Simulation summary

Al3B2P3As2 (R3m) by DFT-r2SCAN → hole mass (harmonic mean over directions) 0.350 m_e